Compound	Symmetry	Theory	Remark	Highest-frequency Γ mode without LO–TO splitting [cm⁻¹]
Rb4GaI5	No. 79	MACE-MPA-0 (machine-learned potential)	without LO-TO splitting	108